Formula & Case & Theory & Remark & Result \\
\hline
reaction Ru(dmpd)2* → Ru(CH3C(CH)CHC(CH2)CH3)(dmpd)* + H* on Ru(10-15) precovered with 11.8 H per nm² & 1.69 nm² cell, dmpd: 2,4-dimethylpentadienyl & RPBE//rev-vdW-DF2 & an adsorbed state may be short-lived; the reactant is unbound in this method, so this means little & intrinsic activation energy of the surface step, from the adsorbed reactant 0.04 eV \\
reaction Rh(acac)(cod)* → Rh(cod)* + acac* on Rh(111) precovered with 15.9 Zn per nm² & 1.57 nm² cell, acac: acetylacetonate, cod: 1,5-cyclooctadiene & optB88-vdW//rev-vdW-DF2 & the same calculation in rev-vdW-DF2 missed its lab check on clean surfaces' barriers & intrinsic activation energy of the surface step, from the adsorbed reactant 0.28 eV; E$_{TS}$ − E(gas-phase reactant) -0.80 eV \\
the reaction HCOOH* → HCOO* + H* on Mo(110) precovered with 1.7 C6H6 per nm² & 1.75 nm² cell & r2SCAN+rVV10//rev-vdW-DF2 & the same calculation in rev-vdW-DF2 missed its lab check on clean surfaces' barriers & intrinsic activation energy of the surface step, from the adsorbed reactant 0.51 eV; reverse activation barrier from the separately adsorbed products 1.82 eV \\
the reaction CH3N(CH2)CH2CH2N(CH3)CH3* → CH3N(CH3)CH2CH2NCH3* + CH2* on Al-terminated NiAl(100) & - & rev-vdW-DF2 & this method missed its lab check; the program warned about an electronic state & intrinsic activation energy of the surface step, from the adsorbed reactant 1.00 eV \\
reaction AlH3(N(CH3)3)* → AlH3* + N(CH3)3* on Al-terminated RuAl(100) precovered with 2.5 Me-amd per nm² & 1.61 nm² cell, Me-amd: N,N'-dimethylacetamidinate & r2SCAN+rVV10//rev-vdW-DF2 & the same calculation in rev-vdW-DF2 missed its lab check on clean surfaces' barriers; only an estimate, as no saddle converged & intrinsic activation energy of the surface step, from the adsorbed reactant 0.65 eV \\
Ir(CO)$_2$* dissociation into Ir(CO)* and CO* on Ir(100) & - & RPBE//rev-vdW-DF2 & DFT didn't follow the whole path & intrinsic activation energy of the surface step, from the adsorbed reactant 0.19 eV \\